DFT results

Formula & Case & Theory & Remark & Free energy of activation ΔG_act (25 °C, max. rise from reactants or any prior minimum) [kJ/mol] & log10 of the Eyring rate constant per bond (s⁻¹) at 25 °C and 1 M etchant \\
\hline
Ge(SiH3)2(OH)-GeH3 + H2O2 reaction in water (Ge-Ge bond oxidation, SiGe cluster model) & microsolvated by 3 additional waters, 1 mol/L etchant, concerted oxidation & r²SCAN-D4/SMD//B3LYP-D4 & this method missed its lab check; another saddle is lower in this method; ωB97M-V's barriers for Ge and SiGe are far above those from measured etch rates & 112.9 & -7.0 \\